First-principles data

a-HfO$_{2}$ with an OH site density of 6.7 sites/nm², dimethylbis(methylcyclopentadienyl)hafnium adsorbed on a full inhibitor layer of acetylacetone (enol) (bound by Hacac + OH* → C5H7O2* + H2O; 3.3 per nm²), supercell area of 1.19 nm² by transition-state theory on HSE06-D3(BJ)//r2SCAN+rVV10 (remark: not checked against measurements; one patch of a glass that a learned potential made; with estimated vibrations) -> E$_{a}$(molecular desorption, 250 °C) in the Arrhenius rate law 0.66 eV, log10(k$_{des}$/s⁻¹) for molecular desorption at 150 °C 10.4, log10(k$_{des}$/s⁻¹) for molecular desorption at 250 °C 12.0, log10(k$_{des}$/s⁻¹) for molecular desorption at 350 °C 13.0
a-Al$_{2}$O$_{3}$ with an OH site density of 7.2 sites/nm², reaction MoF6 → MoF5* + F* at a full inhibitor layer of butylphosphonic acid (bound by BuPO3H2 + OH* → PC4H10O3* + H2O; 5.4 per nm²), less one molecule per cell,, surface cell area 1.11 nm², p = 10 Pa by transition-state theory on optB88-vdW//r2SCAN+rVV10 (remark: not checked against measurements; a higher saddle may lie on the way; an unconfirmed saddle; one patch of a glass that a learned potential made; the product can fall back, so it assumes a further step that takes 1 s; the reference layer relaxed to a lower form; the slab has a lower form; with estimated vibrations) -> log10 of the site-normalized net reaction rate in s⁻¹ at 250 °C, with competing channels neglected -4.0
SiOCH, modeled as methylated amorphous SiO$_{2}$ with 2.8 Si-CH$_{3}$ and 1.4 OH per nm², H2 adsorbed on a full inhibitor layer of (dimethylamino)dimethyl(octyl)silane (bound by SiMe2(nOct)(NMe2) + H* → SiC10H23* + C2H7N; 0.7 per nm²), supercell area of 1.45 nm² by transition-state theory on r2SCAN+rVV10 (remark: this method missed its lab check on layers' densities and losses; one patch of a glass that a learned potential made; the slab may have a lower form) -> log10(k$_{des}$/s⁻¹) for molecular desorption at 350 °C 13.0, log10(k$_{des}$/s⁻¹) for molecular desorption at 450 °C 13.0
clean TiN(100) surface, reaction [C6H13S]* + Mo(CO)6 → [C6H13S]Mo(CO)5* + CO at a full inhibitor layer of hexanethiol (bound by HexSH → C6H13S* + ½ H2; 5.6 per nm²), surface cell area 1.78 nm², p = 10 Pa by transition-state theory on rev-vdW-DF2//r2SCAN+rVV10 (remark: not checked against measurements; from a constrained structure, not a true saddle; with estimated vibrations) -> log10 of the reactive sticking coefficient at 250 °C -63.3
bare Ru(0001) surface, reaction AlEt3 → AlEt2* + Et* (AlEt3 = triethylaluminium) at a full inhibitor layer of butanethiol (bound by BuSH → C4H9S* + ½ H2; 5.7 per nm²), less one molecule per cell,, supercell area of 1.57 nm² by r2SCAN+rVV10 (remark: not checked against measurements; the top may be a constrained point on the way into the layer) -> apparent activation energy relative to the separated reactants 0.03 eV
uncovered cubic TaN(100) in a distorted form, reaction Ru(dmbd)(CO)3 → Ru(dmbd)(CO)2* + CO* (Ru(dmbd)(CO)3 = tricarbonyl(2,3-dimethylbutadiene)ruthenium), surface cell area 1.54 nm², p = 10 Pa by transition-state theory on rev-vdW-DF2//r2SCAN+rVV10 (remark: this method missed its lab check on sticking probabilities; a lower path may exist; a structure isn't fully relaxed; an unconfirmed saddle; includes a rearrangement of the surface; its electronic state is in doubt; the adsorbed molecule has a nearly broken bond; the ideal slab's distortion is peculiar to this cell; the product can fall back, so it assumes a further step that takes 1 s; with estimated vibrations) -> log10 of the site-normalized net reaction rate in s⁻¹ at 150 °C, with competing channels neglected -1.4, log10 of the site-normalized net reaction rate in s⁻¹ at 250 °C, with competing channels neglected -1.0, log10 of the site-normalized net reaction rate in s⁻¹ at 350 °C, with competing channels neglected -0.7, log10 of the site-normalized net reaction rate in s⁻¹ at 450 °C, with competing channels neglected -0.6
amorphous WO3 with 4.1 OH per nm² (a model of tungsten's native oxide), carrying the product of O-H* + Ru(dmbd)(CO)3 → O-Ru(CO)3(dmbd·H)*, reaction Ru(CO)3(dmbd·H)* + H2 → Ru(CO)2(dmbd·H)(H2)* + CO, surface cell area 1.46 nm², p = 10 Pa by transition-state theory on ωB97M-V//r2SCAN+rVV10 (remark: not checked against measurements; one patch of a glass that a learned potential made; the ligand could probably leave far faster unaided; the saddle may be that of another motion; with estimated vibrations) -> Arrhenius activation energy of the reaction from the adsorbed state at 250 °C 1.25 eV, lg(k/s⁻¹) for the reaction starting from the adsorbed state, 250 °C 2.4, decadic logarithm of the reverse reaction rate constant, k in s⁻¹, at 250 °C 7.8, log10 of the reactive sticking coefficient at 250 °C -10.5
bare W(110) surface, reaction [C2H6N]* + WF6 → F* + [C2H6N]WF5 at a full inhibitor layer of bis(dimethylamino)dimethylsilane (bound by SiMe2(NMe2)2 → SiC4H12N* + C2H6N*; 1.3 per nm²), surface cell area 1.48 nm², p = 10 Pa by transition-state theory on optB88-vdW//r2SCAN+rVV10 (remark: not checked against measurements; a lower path may exist; an unconfirmed saddle; other bonds change too; with estimated vibrations) -> log10 of the site-normalized net reaction rate in s⁻¹ at 250 °C, with competing channels neglected 1.3, log10 of the site-normalized net reaction rate in s⁻¹ at 400 °C, with competing channels neglected 0.9, log10 of the site-normalized net reaction rate in s⁻¹ at 550 °C, with competing channels neglected 0.7
(2×1)-reconstructed Si(100) with each dimer capped by one NH$_{2}$ and one H (NH$_{2}$ groups all on the same side of the row), Mo(CO)6 adsorbed, surface cell area 1.18 nm², p = 10 Pa by transition-state theory on ωB97M-V//r2SCAN+rVV10 (remark: not checked against measurements) -> log10 of the equilibrium fractional coverage of the molecular (non-dissociated) precursor state at 250 °C, ignoring its reactions -8.2
(0001) surface of wurtzite CoO bearing 5.7 bridging OH groups per square nanometre, representing cobalt native oxide, reaction O-H* + HfCp2Me2 → O-Hf(C5H5)2Me* + CH4 (HfCp2Me2 = bis(cyclopentadienyl)dimethylhafnium), supercell area of 1.40 nm² by rev-vdW-DF2//r2SCAN+rVV10 (remark: r2SCAN+rVV10 missed its lab check on barriers; an approximate top, which may be no true saddle; the saddle covers only part of the step; this method nearly closes the oxide's gap) -> activation energy from the adsorbed state 0.37 eV, apparent activation energy relative to the separated reactants -0.27 eV
bare Cu(111) surface, reaction Ru(tmm)(CO)3 → Ru(tmm)(CO)2* + CO* (Ru(tmm)(CO)3 = tricarbonyl(trimethylenemethane)ruthenium) at a full inhibitor layer of isopropanol (bound by iPrOH → C3H7O* + ½ H2; 3.4 per nm²), supercell area of 1.48 nm² by r2SCAN+rVV10 (remark: not checked against measurements; the inhibitors move aside, over an unknown barrier; the top may be a constrained point on the way into the layer) -> apparent activation energy relative to the separated reactants 0.55 eV, change in transition-state energy on inhibition, inhibited minus uninhibited, most favourable site on each surface 1.18 eV
bare Mo(110) surface, reaction Ta(NtBu)(NMe2)3 → C10H26N4Ta* + H* (by C-H scission; Ta(NtBu)(NMe2)3 = (tert-butylimido)tris(dimethylamido)tantalum) at a full inhibitor layer of butanethiol (bound by BuSH → C4H9S* + ½ H2; 5.9 per nm²), surface cell area 1.54 nm², p = 10 Pa by transition-state theory on r2SCAN+rVV10 (remark: not checked against measurements; from a constrained structure, not a true saddle; the inhibitors move aside, over an unknown barrier; with estimated vibrations) -> Arrhenius activation energy of the reaction from the adsorbed state at 250 °C 6.35 eV, log10 of the prefactor of the reaction from the adsorbed state in s⁻¹ at 250 °C 9.7, lg(k/s⁻¹) for the reaction starting from the adsorbed state, 250 °C -51.5, log10 of the reactive sticking coefficient at 250 °C -66.0